Simulation summary

Calculations on Ruddlesden–Popper Ba₃Zr₂O₇ with r²SCAN, of the electrons alone, at long wavelengths yield a RI of 2.067 and a linear birefringence of 0.015. Calculations on Sc₂SnC in P6₃/mmc with r²SCAN+rVV10 yield a hyperbolic bandwidth of 0.45 eV, a chroma of 10, a lightness L* of 79, an a* (redness/greenness) of 0.00, a b* value of 10 and a minimum plasma frequency over polarization directions of 1.63 eV. With phonons alone in r²SCAN, at 300 K, we obtain for Ba₂RhH₆ in Fm3̄m an electron λ_mfp (300 K, r2SCAN) of 18.7 nm. With r²SCAN+rVV10, we obtain for AuCrS₂ in R3̄m an electron DOS mass of 2.08 m_e, an effective electron mass mn* in the direction of lowest mass of 0.53 m_e, a heaviest principal electron mass of 0.72 m_e, a splitting between the lowest and next conduction bands at the conduction band minimum of 0.80 eV, a hole density-of-states effective mass of 1.10 m_e and a mh* along the lightest direction of 0.48 m_e.